DFT-r2SCAN gives Pd$_{2}$AgGa$_{6}$ (space group C2/m) a principal EFG component V$_{zz}$ at the Pd site of 1.86 ×10²¹ V/m², an EFG asymmetry (Pd) of 0.97, an abs(C$_{Q}$) for Pd of 29.7 MHz, a highest nuclear quadrupole resonance frequency of palladium of 7.89 MHz, a principal EFG component V$_{zz}$ at the Ag site of -3.79 ×10²¹ V/m² and an EFG asymmetry (Ag) of 0.98.